* CrF6Tl2(10-11) slab in #164, 10.4 Å slab: DFT (r2SCAN) ionization potential 7.13 eV
* AuIn2 in #140: WC (remark: doubtful) density of states within about 0.4 eV of the Fermi level 0.330 states/eV per atom
* Re4Al11 in P-1, neutral Al vacancy (site 4 of 6), 30-atom cell, Re-rich: MACE-MPA-0 (machine-learned potential) formation energy 1.44 eV
* L12 AgPt3 in #221, As_Ag, 1 of 8 replaced: r2SCAN+SOC density of states within about 0.4 eV of the Fermi level 0.830 states/eV per atom
* Au6Pd2Ta(100) slab in #12, 11.7 Å slab: DFT (r2SCAN) (remark: doubtful) density of states within about 0.2 eV of the Fermi level 0.464 states/eV per atom
* GaMn2Ta in #123, Sc_Ta, 1 of 8 replaced: PBEsol+DMFT largest lasting moment of a d shell in the paramagnet 1.454 μB, largest instantaneous moment of a d shell 2.376 μB
* Cu2Ir(0001) slab in #164, 6.3 Å slab: WC density of states within about 0.2 eV of the Fermi level 0.939 states/eV per atom
* Au3BaSi(100) slab in #107, 4.7 Å slab: HSEsol+SOC computed band gap 0.00 eV
* wolframite-type ScTaO4 in P2/c, Re substituting for Sc, 1 in 4: DFT-PBEsol (remark: doubtful: two programs disagree under PBEsol) largest spin moment on one atom 1.550 μB
* Pd8Cu3 in C2/m, Zn substituting for Cu (next to 1 Cu and 11 Pd), 1 in 9: hybrid DFT (HSE06) density of states within about 0.4 eV of the Fermi level 0.735 states/eV per atom
* Al3IrNi2Y3(10-10) slab in #189, 18.1 Å slab: DFT-PBEsol computed band gap 0.00 eV
* ZrTi2Mn in P4/mmm, (110) surface, 8.5 Å film: hybrid DFT (HSE06) (remark: doubtful: it includes the strain energy of another functional's geometry) surface energy 2.07 J/m2